DFT results

SrGeO3 in P-1, #2, La_{Sr} defect, site 2i at 0.25 0.5 0.01, in the growth that favours it most by r2SCAN with HSE06 band edges (remark: further charges may be stable) => midgap formation energy -0.82 eV
zirconium sulfide Zr13S24 in P-1, #2, (001) facet, top layer S (out of 4 S), then half a layer of Zr, 3 S (out of 4 S), 2 Zr, 4 S, 2 Zr, 4 S and 3 Zr by r²SCAN => mean in-plane tensile surface stress 0.1 N/m
CuB2S4O16 in P-1, #2, (-111) facet, top layer 2 O, then B by r²SCAN => Cu magnetic moment (topmost sites, within atomic spheres) 0.71 μB
α-quartz SiO2 in P3_221, #154, (P_{Si}–Mg_{Si}) defect complex by PBE0 (remark: the host may rearrange around Mg_Si–P_Si(+1)) => (0/+) CTL above the VBM 1.68 eV
MnZrB2O6 in R-3, #148, (01-12) facet, top layer half a layer of O, then half a layer of B2O2, half a layer of O and MnZr, from the bulk band edges by HSE06 => conduction band minimum below the vacuum level 2.8 eV
D022 Ga3Hf in I4/mmm, #139, neutral V_{Ga} defect, site 2b at 0 0 0.5, Ga-rich by r²SCAN => formation energy E_f 1.8 eV
alpha-Al2O3, (Ge_{Al}–C_{Al}) defect complex by PBE0 (remark: C_Al–Ge_Al(-3) has rearranged away from the named sites; the host may rearrange around C_Al–Ge_Al(-3); the host may rearrange around C_Al(-2)) => binding energy (> 0 is attractive) for C_{Al}²⁻ + Ge_{Al}⁻ ⇌ (C_{Al}-Ge_{Al})³⁻ 1.86 eV
InAl2Sb3 in Cc, Si on Al's site, site 4a at 0.0 0.42 1.0, in the growth that favours it most by r2SCAN+rVV10 with HSE06 band edges => ΔEf(q = +1) with the Fermi energy at the VBM 0.12 eV, ΔEf(q = 0) with the Fermi energy at the VBM 1.65 eV, ΔEf(q = -1) with the Fermi energy at the VBM 2.83 eV, ΔEf(q = -2) with the Fermi energy at the VBM 4.84 eV, ΔEf(q = -3) with the Fermi energy at the VBM 7.02 eV